Q: What does GGA-PBE give for Sn2PtS5Se (Cm) (+1% biaxial strain in the (100) plane) (remark: doubtful: the k-points may have missed a band edge, or a crossing of bands)?
A: The me* is 0.81 m_e.

Task: estimate the r2SCAN+D3(BJ) result for Mg3CdZn4O8 (Pm, monoclinic) (+4.5% shear deformation between [001] and [010]).
Answer: me* 0.25 m_e